Formula, Symmetry, System, Functional, Calculated energy band gap [eV]
Ga2S2Te, Cc, +3% uniaxial strain along [100], evGW0@PBEsol, 3.0